rev-vdW-DF2 predicts that an ordered monolayer of the sulfonic acid C8H18O3S (R-SO3H → RSO3* + H*, R = octyl, H* on a surface anion) on rutile SnO2, clean (110) surface (remark: not checked against measurements; sensitive to the slab's thickness; a small difference, which magnifies errors) has an incremental reaction energy per added molecule (2.33 → 3.11 nm⁻², negative if exothermic) of -2.2 eV.
r2SCAN predicts that a Zn atom (bonded to 4 O; 3.63 Å from the defect) at an O vacancy (charge +2; the missing O was bonded to 2 In and 2 Zn; nearest metals In at 2.2 Å, Zn at 2.2 Å, In at 2.3 Å, Zn at 2.8 Å and Zn at 3.4 Å) in amorphous InZnO_x (In/Zn = 1/2) (remark: such values missed their lab check; a learned potential made the glass) has a nuclear quadrupole coupling constant C_Q of ⁶⁷Zn of 15.2 MHz and an EFG tensor asymmetry of 0.59.
HISS predicts that In_Hf point defect close to the interface of amorphous HfO2 on amorphous InGaZn4O7 (0.6 Å into the amorphous HfO2 from interface 2, at a site bonded to 7 O) (remark: one site in one model; involves a charge at which the stack's own anions bond to each other; not converged with the cell's size; the same calculation in HSE06 missed its lab check) has an effective U for charge state 0 of -1.24 eV.
PBEsol ΔSCF on r²SCAN+rVV10 geometries predicts that a C atom (in C5H14NOSn; bonded to H, 2 C and Sn) of the adsorbed product of the step O-Sn(iPr)(NMe2)2* + H2O → O-Sn(iPr)(NMe2)(OH)* + HNMe2 (earlier: Sn(iPr)(NMe2)3 binds at O-H and loses NMe2 as HNMe2) on amorphous InGaZnO4 surface at a coverage of 6.9 OH per nm² (coverage 0.86 per nm²) (remark: its lab check passed, but had no case like this; one small patch, and a learned potential made the glass; the surface is metastable, as it has a lower form; the product may have lower forms) has a BE(C 1s) relative to E_vac of the surface prior to adsorption (single-line experimental calibration) of 289.61 eV.
r²SCAN on r²SCAN+rVV10 geometries gives substitutionally doped 2H-WS2 (P63/mmc, F on S, site fraction 6.25%, N_F = 2.3×10²¹ cm⁻³) (bulk layered crystal, periodic array of neutral dopants, at the undoped r2SCAN+rVV10 lattice, site symmetry m, no spin-orbit coupling) (remark: not checked against measurements; another form is close in energy, and other methods may prefer it) a change in energy on doping of the lowest component of the split majority-spin conduction band edge of -0.163 eV, a spectral weight of the lowest level arising from conduction-band-edge splitting in the majority-spin channel of 32 %, a change in energy on doping of the second-lowest component of the split majority-spin conduction band edge of -0.005 eV, a majority-spin spectral weight of the second-lowest split conduction-band-edge level of 17 %, an energy shift with doping of the third-lowest level split from the conduction band edge (majority spin) of 0.145 eV and a majority-spin weight of the third-lowest level split from the CBM of 16 %.
rev-vdW-DF2 gives the reaction CH2CH* → CH2C* + H* on Al/Ru-terminated RuAl(110) (remark: not checked against measurements) a reaction energy at infinite separation of the adsorbed species of -0.37 eV.
r2SCAN gives an In atom (bonded to 5 O at 2.07 to 2.27 Å) in a-InGaZnO (In:Ga:Zn = 1:2:1) (defect-free, quenched sample 5) (remark: such values missed their lab check, which had only other elements; a learned potential made the glass) a ¹¹⁵In C_Q of 178 MHz and an EFG tensor asymmetry of 0.49.
r²SCAN on r²SCAN+rVV10 geometries predicts that a C atom (in C2H5; bonded to 3 H and C) of reacted ZnEt2 (split into C2H5Zn (on Ge and O) and C2H5 (on Si)) on Si0.5Ge0.5(100) passivated with OH on the Si end and H on the Ge end of every dimer, switching sides from one dimer to the next in the row (coverage 0.82 per nm²) (remark: one random arrangement of the alloy; other products may be lower) has an atoms-in-molecules (AIM) charge on C in the ground state of 0.04 e, a QTAIM charge of C in the presence of the core hole, including the hole's charge of -1.10 e and an adsorbate Bader electron gain in the core-hole state (overstates charge transfer) of 0.16.
r²SCAN ΔSCF on r²SCAN+rVV10 geometries gives a surface O atom (bonded to H and Zn, and to Ga of the adsorbate; 0.6 Å above the adsorbate-free surface's top heavy atom) beside the adsorbed product of the step O-H* + GaCl3 → O-GaCl2* + HCl on hydroxylated wurtzite ZnO(0001), with 5.6 bridging OH per nm² (coverage 0.92 per nm²) (remark: its lab check passed, but had no case like this; the slab has an unscreened polarization field; the product may have lower forms) a final-state contribution to the O 1s core-level shift relative to the substrate peak of 1.26 eV.
r2SCAN predicts that a boron–gallium defect pair (B(Mg)–Ga(Mg)) in magnesia (MgO) (charge +2, Cs symmetry, local vibrational mode: the 2nd highest of 4) (remark: its lab check passed, but had no case like this) has a Δω_harm (¹¹B→¹⁰B at defect B) of 41.5 cm^-1 and a Δω_harm (¹⁶O → ¹⁸O at an O site 1.41 Å from the defect B) of -8.6 cm^-1.
HSE06-D3(BJ)//r²SCAN+rVV10 predicts that the reaction B(C2H5)3(g) + NH2* → NH(B(C2H5)2)* + C2H6(g) (exchange with a surface group; the two bonds swap partners) at a surface Al atom on AlN(10-10), otherwise clean (a neighbouring N bears H, 1.23 nm² cell) (remark: its k-points omit Γ, so the gap may be too wide) has a calculated thin-slab band gap with surface states for the starting surface of 3.99 eV, a highest occupied orbital energy E_HOMO of the unreacted slab (vacuum level at zero) of -6.09 eV, an E_LUMO of the slab vs. vacuum (before the step) of -2.10 eV, a calculated thin-slab band gap including surface states at the transition state of 3.77 eV, a calculated electronic gap of the thin slab model with its surface states following the reaction and release of any volatile product of 3.99 eV and an E_HOMO − E_vac of the slab after the reaction step with any gaseous product removed of -6.01 eV.
HSE06 at r²SCAN's lattice gives a silicon–tellurium defect pair (Si(Sb)–Te(Sb)) in gallium antimonide (GaSb) (charge 0, Cs symmetry, local vibrational mode: the 3rd highest of 3) a harmonic vibrational frequency (64-site supercell, single k-point) of 345 cm^-1.
r²SCAN ΔSCF predicts that an O atom (neighbours Ga at 1.82 Å (which has 4 O), Ga at 1.97 Å (4 O), In at 2.10 Å (5 O); 2.28 Å from the defect) at an O vacancy (charge +2; the missing O was bonded to 1 In and 2 Ga; nearest metals Ga at 2.2 Å, In at 2.3 Å, Ga at 2.7 Å, Ga at 2.9 Å and Ga at 3.3 Å) in amorphous InGaO_x (In/Ga = 1/5) (remark: not checked against measurements; a learned potential made the glass; without the cell's charged background, about 0.2 eV higher per unit of positive charge) has an O 1s XPS binding energy shift vs. the mean over O atoms in the defect-free film of 0.71 eV.
r²SCAN+rVV10 predicts that aluminum-doped ZrO2, monoclinic P21/c polymorph, 12.5% cation-site substitution, 3.12% of O sites vacant as compensation (clamped to the polar phase's (111) plane at +2% biaxial strain, in its own lowest orientation, one quasi-random Zr28Al4O62 cell) has an average effective coordination number of Al of 5.3, an average bond length of Al of 1.914 Å, an average effective coordination number of Zr of 6.4, an average bond length of Zr of 2.132 Å, an average effective coordination number of O of 3.2 and an average bond length of O of 2.095 Å.
optB88-vdW//rev-vdW-DF2 gives the reaction Ru(acac)2(CO)2* → Ru(acac)2(CO)* + CO* on Ru(0001) precovered with 5.0 CH3 per nm² (1.59 nm² cell, acac: acetylacetonate) (remark: the same calculation in rev-vdW-DF2 missed its lab check on clean surfaces' barriers; any barrier to entering the layer is left out) an energy of the activated complex relative to the reactant in the gas phase of -1.69 eV.
TASK on r²SCAN geometries gives Zn2SnO4 (P4122) with Al on 6.25% of the Zn sites (1.5×10²¹ cm⁻³) (periodic array of neutral dopants, site beside 6 O, at the undoped r2SCAN lattice, site symmetry 2, no spin-orbit coupling) (remark: not checked against measurements) a v_doped/v_undoped (band velocity at the Fermi surface, supercell folding corrected) of 0.98, a spectral weight retained by the unfolded band at E_F of 98 %, a fraction of the band's weight on aluminum at the Fermi surface of 0.4 % and a projection of the pristine host band onto the atom the dopant replaces, at the Fermi surface of 0.9 %.
HSE06 predicts that a strontium–vacancy defect pair (Sr(Hf)–v(O)) in monoclinic hafnia [P21/c] (charge +1, spin 1/2, on the O site with 3 Hf at a mean 2.08 Å, about C1 symmetry, nucleus: Hf with 7 O at 2.02 to 2.26 Å, 4.19 Å from the atom with the most spin) (remark: this charge is never the stable one; the isotropic part lacks core polarization) has a smallest-magnitude principal value of the ¹⁷⁷Hf hyperfine tensor of 0.73 MHz, a ¹⁷⁷Hf principal hyperfine coupling constant (middle by magnitude) of 0.91 MHz and a largest-magnitude principal value of the ¹⁷⁷Hf hyperfine tensor of 4.22 MHz.
r²SCAN with HSE06 band edges gives aluminum-site cobalt (Co(Al)) in ordered Ga0.75Al0.25P [P-43m] (an ordered alloy) (remark: such peaks were too low in GaN; this method missed its lab check on levels) an emission maximum assuming radiative electron capture by a center of charge 0 of 1.40 eV.
HSE06 gives an oxygen vacancy close to the interface between SiO2 and the polar faces of 4H-SiC (model 3) (0.8 Å into the amorphous SiO2 from interface 1, the Si face, (0001), of 4H-SiC against SiO2, at a site bonded to 2 Si) (remark: one site in one model; one charge is only metastable; the carrier is trapped on other atoms nearby; this method missed its lab check) an ε(0/-1) − E_VBM, 4H-SiC of 3.52 eV, an energy of the 4H-SiC CBM above the 0/-1 transition level of -0.38 eV, a trap energy E_T − E_V for the 0/-1 transition, with respect to the a-SiO2 valence band of 6.07 eV and an E_C − E_t (0/-1, a-SiO2) of 1.40 eV.
r2SCAN predicts that an O atom (bonded to 3 Ga at 1.84 to 2.02 Å) in a-InGaZnO (In:Ga:Zn = 1:4:1) (defect-free, quenched sample 3) (remark: such values missed their lab check; a learned potential made the glass) has a C_Q(¹⁷O) of 6.24 MHz and an EFG tensor asymmetry of 0.17.
rev-vdW-DF2 gives Co(CO)4 adsorbed on Si-terminated CoSi2(111) precovered with 5.4 I per nm² (1.12 nm² cell) a shortest Co-Si distance (adsorbate Co, surface Si) of 2.62 Å, a shortest Co_ads–Co_surf distance of 2.77 Å, a shortest C-Co distance (adsorbate C, surface Co) of 1.82 Å, a shortest C-Si distance (adsorbate C, surface Si) of 2.19 Å, a shortest O-Si distance (adsorbate O, surface Si) of 1.82 Å and a longest intra-adsorbate Co-C bond length of 1.83 Å.
RPBE//r²SCAN+rVV10 gives the reaction 1/2 O2(g) → O(surface) on initially clean Ta(110) after adsorption of 4.3 O atoms per nm² (0.92 nm² cell) (remark: r2SCAN+rVV10 missed its lab check) a mean differential reaction energy over the range from zero to this coverage of -4.63 eV and a mean energy of reaction for raising the coverage from 3.3 per nm² to this value of -4.55 eV.
r²SCAN+rVV10//rev-vdW-DF2 predicts that N2O/Rh(111) (methylcyclopentadienyl precoverage 1.9 nm⁻²) (1.57 nm² cell) (remark: the same calculation in rev-vdW-DF2 missed its lab check on clean surfaces; the slab's lower magnetic state isn't used; the clean surface's cell may differ in width) has an adsorption energy difference from the bare surface (positive if weaker) of -0.22 eV.
HSE06-D3(BJ)//r²SCAN+rVV10 gives the etch step *Ta + *OH + HCl(g) → *Ta-Cl + H2O(g) (HCl turning OH into H2O) on amorphous Ta2O5 surface with 4.7 OH nm⁻² (1.27 nm² cell) (remark: not checked against measurements; one patch of a glass that a learned potential made; the surface is metastable, as it has a lower form) a reactant adsorption energy before reaction (negative means binding) of -0.52 eV, a net reaction energy including product desorption, relative to the separated reactants of 0.66 eV, a reaction energy from the separated reactants to the separated products, at the best site found of -0.57 eV and a final-state energy before desorption, relative to the separated reactants of -0.58 eV.
HSE06 predicts that a lanthanum–yttrium defect pair (La(Al)–Y(Al)) in corundum (aluminum oxide) (charge +2, spin 1, about C1 symmetry, nucleus: O with 2 Al at 1.88 to 1.95 Å, 1 O at 2.14 Å, 1 La at 2.22 Å and 1 Y at 2.26 Å, 6.04 Å from the atom with the most spin) has an isotropic part of the ¹⁷O hyperfine tensor of -37.7 MHz, an anisotropic part b of the ¹⁷O hyperfine interaction (A∥ = a_iso + 2b) of -33.3 MHz, an oxygen-17 quadrupole coupling constant (QCC) of -6.33 MHz, an asymmetry parameter of the electric-field-gradient (EFG) tensor of 0.59, a spin-up minus spin-down electron count in the atom's Voronoi cell of 0.397 electrons and a s-projected spin magnetization within the atom's PAW sphere of 0.012 electrons.
r²SCAN+rVV10 gives an O atom (bonded to P, and to 2 Mo of the surface) of intact adsorbed BuPO3H2 on adsorbate-free Mo(110) (coverage 0.65 per nm²) a d(O–P) of 1.53 Å, a bond length between adsorbate O and surface Mo of 2.25 Å and a height h above the top non-H atom of the adsorbate-free slab of 1.8 Å.
HSE06 on r²SCAN geometries predicts that interstitial W in amorphous Zr2Al2O7 (charge +4, Fermi level at mid-gap, mean over cells' lowest sites) (remark: not checked against measurements; a learned potential made the glass) has a solution energy with a gas-phase W atom as reference of -6.77 eV.
RPBE//rev-vdW-DF2 gives adsorbed CH3CH(CH2)CH3 on Al/Cu-terminated θ-CuAl2(101) (1.41 nm² cell) (remark: not checked against measurements) an adlayer formation energy per adsorbate at 0.7/nm², with gaseous CH4 and H2 as reference states of 3.09 eV, an adlayer formation energy per adsorbate at 1.4/nm², with gaseous CH4 and H2 as reference states of 3.11 eV, an adlayer formation energy per adsorbate at 2.1/nm², with gaseous CH4 and H2 as reference states of 3.16 eV, an adlayer formation energy per adsorbate at 2.8/nm², with gaseous CH4 and H2 as reference states of 3.20 eV, an adlayer formation energy per adsorbate at 3.6/nm², with gaseous CH4 and H2 as reference states of 3.27 eV and an adlayer formation energy per adsorbate at 4.3/nm², with gaseous CH4 and H2 as reference states of 3.35 eV.
optB88-vdW//rev-vdW-DF2 gives the reaction NiCp(NO)* → Ni(NO)* + (Cp)* on Al-terminated Ni2Al3(10-11) (remark: the same calculation in rev-vdW-DF2 missed its lab check; it probably has a faster way to split; no saddle, and the path may rise further) a proposed-path barrier height above the adsorbed initial state of 0.33 eV and an E_max(proposed path) − E(gas-phase reactant) of -3.14 eV.
rev-vdW-DF2 gives substitutional Pd at the Rh site 0.2 Å below the Al/Rh-terminated RhAl(110) surface a h_Pd above the clean-surface top atomic plane of -0.13 Å, a deviation of the palladium atom from the regular lattice position of 0.06 Å, a closest palladium–aluminum contact distance of 2.55 Å, a closest palladium–rhodium contact distance of 2.97 Å, a Bader net atomic charge Q(Pd) of -1.45 e and a greatest distance moved by a host atom of 0.05 Å.
PBEsol predicts that the band of the bend of OH bonded to Si (mixed with the Si-O stretch of OH bonded to Si; motion of the slab's own bonds; 2 modes per cell) at the reacting site before the step O-H* + SiPh(OMe)3 → O-SiPh(OMe)2* + MeOH on (101)-oriented alpha-cristobalite SiO2 with 4.9 Q3 Si-OH surface sites per nm² (1.6 nm² cell) (remark: not checked against measurements; rough, from few k-points) has a sum of the two in-plane components of the infrared intensity per cell of 210 km/mol.
HISS gives a silicon–hydrogen defect pair (Si(N)–H(i)) in β-silicon nitride (on the N site with 3 Si neighbours at a mean 1.74 Å, net spin 1 μB at charge +1 and 0 μB at charge 0) (remark: one charge is never the lowest (negative U)) a generalized coordinate change ΔQ, charge states +1/0 of 2.69 amu^½ Å and a largest single-atom relaxation between charge states +1 and 0 of 0.38 Å.